First-principles data

antimony substituted for silicon at the (101) twin boundary in C54-structured TiSi2, most stable site, one solute atom per 0.80 nm², with a the shortest axis and c the longest | DFT (r2SCAN) | shortest Sb-Ti distance from the solute 2.63 Å | shortest Sb-Si distance from the solute 2.67 Å | Bader charge of the Sb solute -0.58 e | Voronoi volume of the Sb solute 15.2 Å³
a-InGaZnO4 (low density, 5.24 g/cc), Zn atom (neighbours O at 1.95, 1.95, 2.01 and 2.01 Å; nearest metal Zn at 2.96 Å; 4.18 Å from the defect) at interstitial H (charge 0; as H on metal; nearest metals Zn at 1.8 Å, Ga at 3.1 Å, Zn at 3.2 Å, In at 3.2 Å and In at 3.3 Å) | HSE06 on r2SCAN geometries (remark: a learned potential made the glass; the isotropic part lacks core polarization; this form is never the stable one in HSE06) | isotropic ⁶⁷Zn hyperfine coupling 2.8 MHz | principal ⁶⁷Zn hyperfine value (smallest in size) 1.4 MHz | principal ⁶⁷Zn hyperfine value (middle in size) 1.4 MHz | principal ⁶⁷Zn hyperfine value (largest in size) 5.7 MHz